First-principles data

Calculations on As substituting for Si in Co3Si [P63/mmc] (1 in 6) with WC yield an electronic density of states near the Fermi level (within about 0.4 eV) of 1.328 states/eV per atom.
Calculations on the (100) surface of Al3B2As5 [I-4m2] (3.7 Å film) with DFT-PBEsol yield a calculated bandgap of 1.17 eV.